Computed values

formula; symmetry; method; remark; alloy formation enthalpy from the Pm-3m parent compounds NbO and NbN [meV/atom]
N2 Nb3 O1; No. 123; DFT (r2SCAN); doubtful: the cell and its end members may not have kept one structure; -95.18
N5 Nb6 O1; No. 139; MACE-MPA-0 (machine-learned potential); doubtful: the cell and its end members may not have kept one structure; 8.680